Simulation summary

Crystal; Symmetry; Functional; Remark; ΔH_mix relative to CN (Pnnm) and SiN (Pnnm) [meV atom⁻¹]
SiC3N4; Pm; PBEsol+D3; doubtful: it includes the strain energy of another functional's geometry; 229.0